Compound	Space group	System	Functional	Remark	Result
HfO2	Pca21	La on Hf's site next to La on Hf's site	HSE06 hybrid DFT	the host may rearrange around La_Hf–La_Hf(+2); shallow levels aren't counted	highest stable charge 2 e
diamond cubic silicon	Fd-3m	P_Si-Sb_Si	HSE06 hybrid DFT	shallow levels aren't counted	highest stable charge 2 e; lowest stable charge 0 e
wurtzite gallium(III) nitride	-	Al_Ga-As_N	HSE06 hybrid DFT	shallow levels aren't counted	highest stable charge 2 e; lowest stable charge 0 e
4H-silicon carbide	-	C_i-C_i	HSE06 hybrid DFT	shallow levels aren't counted	highest stable charge 2 e; lowest stable charge 0 e